First-principles data

## Ga2MgPt [Cmcm]
DFT (r2SCAN) results
Pt-5d N(EF) per eV per Pt atom: 0.18
Ga-4s N(EF) per eV per Ga atom: 0.062
Ga-4p N(EF) per eV per Ga atom: 0.38